Computed values

When HfCl4 adsorbed on a full inhibitor layer of methanethiol (bound by MeSH + OH* → CH3S* + H2O; 3.3 per nm²), less one molecule per cell, on a-HfO2 with a surface OH coverage of 6.7 per nm² (lateral cell area: 1.19 nm²) is calculated with optB88-vdW//r2SCAN+rVV10 (remark: not checked against measurements; one patch of a glass that a learned potential made), the molecular adsorption energy, E(surface + molecule) − E(surface) − E(molecule) is -1.53 eV.
We ran rev-vdW-DF2//r2SCAN+rVV10 on the reaction [C6H5O]* + Hf(NMe2)4 → NMe2* + [C6H5O]Hf(NMe2)3* (Hf(NMe2)4 = tetrakis(dimethylamido)hafnium) at a full inhibitor layer of phenol (bound by phenol → C6H5O* + ½ H2; 2.5 per nm²) on bare Ru(0001) surface (lateral cell area: 1.57 nm²) (remark: not checked against measurements; an unconfirmed saddle) and found that its transition-state energy referenced to the reactants at infinite separation is 0.89 eV and its activation barrier from the adsorbed state is 1.64 eV.
When the reaction Co(CO)3(NO) → Co(CO)3* + NO* at a full inhibitor layer of butanethiol (bound by BuSH → C4H9S* + ½ H2; 5.6 per nm²) on clean (100) surface of TiN (1.78 nm² periodic slab, gas held at 10 Pa) is calculated with transition-state theory on rev-vdW-DF2//r2SCAN+rVV10 (remark: not checked against measurements; from a constrained structure, not a true saddle; its electronic state is in doubt; other bonds change too; the inhibitors move aside, over an unknown barrier; the reference layer relaxed to a lower form; the top is only an upper limit; the top may be a constrained point on the way into the layer; with estimated vibrations), the log k (base 10, k in s⁻¹) for the surface reaction from the adsorbed state at 250 °C is -16.8.
We ran transition-state theory on rev-vdW-DF2//r2SCAN+rVV10 on bis(N,N'-diisopropylacetamidinato)manganese adsorbed on a full inhibitor layer of (dimethylamino)trimethylsilane (bound by SiMe3(NMe2) + H* → SiC3H9* + C2H7N; 2.8 per nm²) on amorphous SiO2 with 4.1 OH per nm² (1.45 nm² cell, gas at 10 Pa) (remark: not checked against measurements; one patch of a glass that a learned potential made; the slab has a lower form; with estimated vibrations) and found that its log₁₀ of the equilibrium fractional surface coverage of the undissociated molecule at 250 °C, reactions excluded is -9.6.